DFT results

amorphous InGaZnO4 of low density (4.75 g/cm³), O atom (neighbours Zn at 1.84 Å (which has 4 O), Ga at 1.92 Å (4 O), In at 2.08 Å (5 O); 3.6 Å from the defect) at interstitial H (charge -1; as H on metal; nearest metals Ga at 1.7 Å, In at 2.0 Å, In at 2.4 Å, In at 3.2 Å and Ga at 3.4 Å) by LAK on r2SCAN geometries (remark: such values missed their lab check; a learned potential made the glass; usually not the lowest form at this charge) → ¹⁷O NMR quadrupolar coupling parameter C_Q 3.43 MHz, quadrupolar asymmetry parameter η_Q 0.22